First-principles data

| Formula | Space group | Method | Incompressibility [GPa] |
|---|---|---|---|
| ZrIrP | Pnma | DFT-PBE | 219 |
| LaLu₃S₄ | I4/mmm | DFT-r2SCAN | 102 |
| MgNiGe | Pnma | DFT-r2SCAN | 107 |
| NaYHg₄O₄ | C2/c | DFT-r2SCAN | 46 |
| Ba₃SnO | I4/mcm | DFT-r2SCAN | 40 |
| CsNiBr₃ | Pm3̄m | r²SCAN+rVV10 | 38 |
| Na₃AgCu₂O₆ | P1̄ | r²SCAN+rVV10 | 76 |
| LaEuON | P4/mmm | DFT-r2SCAN | 118 |
| TlAgCdSe₂ | P3m1 | r²SCAN+rVV10 | 38 |
| V2Ni3Si | P63/mmc | DFT-r2SCAN | 216 |
| DyNiB₄ | Cmmm | DFT-PBE | 200 |
| SrMgScF7 | Cmc21 | r²SCAN+rVV10 | 66 |